A C atom (bonded to 3 H and S) of intact adsorbed MeSH on clean C54 TiSi$_2$(001) surface (coverage 0.64 per nm²) was studied in r2SCAN ΔSCF on r2SCAN+rVV10 geometries (remark: not checked against measurements; the thin slab distorts; the surface is metastable, as it has a lower form), where its core-level C 1s binding-energy shift (relative to C bonded to 3 H and S in gaseous MeSH, after adding the adsorbate-free surface's work function) equals -2.15 eV, its initial-state part of the C 1s shift (relative to C bonded to 3 H and S in gaseous MeSH, after adding the adsorbate-free surface's work function) equals 0.64 eV and its final-state (screening) part of the C 1s shift (relative to C bonded to 3 H and S in gaseous MeSH, after adding the adsorbate-free surface's work function) equals -2.79 eV.